Calculated properties

DFT (r2SCAN) predicts that the Ta3Ge2 (211) surface (P4/mbm) has a vacuum work function of 4.23 eV.
DFT-PBEsol gives ZrPdAl (Amm2) (remark: the magnetic order is undecided) a net magnetization of 0.07 μB/atom.
DFT (r2SCAN) gives W5Mo3 (P4/mmm) a heat of formation of 0.00 eV per atom.
DFT (r2SCAN) predicts that the melilite-type La2Be2GeO7 (100) surface has a surface formation energy of 1.16 J m⁻².